Simulation summary

1. tBuNH2 adsorbed on amorphous SiO2 with 4.1 OH per nm², coverage 0.69 per nm², reacted: C4H12N (with H from the surface, unbound): HSE06-D3//r²SCAN+rVV10 (remark: the same calculation in r2SCAN+rVV10 missed its lab check; one small patch, and a learned potential made the glass; the surface is metastable, as it has a lower form; other products may be lower) reactive adsorption energy from the gas (negative if exothermic) -1.36 eV
2. Br2 adsorbed on Si(111), with one H on each top Si atom, coverage 0.87 per nm², reacted: split into 2 × Br (on Si), 1 Br-Br bond opened: RPBE-D3//r²SCAN+rVV10 (remark: not checked against measurements; other products may be lower) reactive adsorption energy from the gas (negative if exothermic) -1.72 eV